Simulation summary

Task: estimate the r²SCAN+rVV10 result for a top Hf atom (originally bonded to 4 O and 3 Cl) carrying 1 I (the surface has 1 Cl fewer) on chlorinated monoclinic HfO2(-111) surface at a Cl coverage of 9.2 nm⁻² (simulation cell with a 1.31 nm² cross-section parallel to the surface) (remark: includes the strain of a crowded layer).
Answer: Bader charge q of the hafnium atom 2.41 e, outward atomic displacement of Hf 2.62 Å, shortest bond length between the Hf atom and the surface 2.06 Å and number of bonds still linking the Hf atom to the surface 4

Task: estimate the r²SCAN-D4//PBE0-D3(BJ) result for the gas-phase reaction Zn(acac)2 + H2O → Zn(OH)(acac) + Hacac (acac: acetylacetonato) (remark: not checked against measurements).
Answer: ΔH(298 K) of reaction 92.7 kJ/mol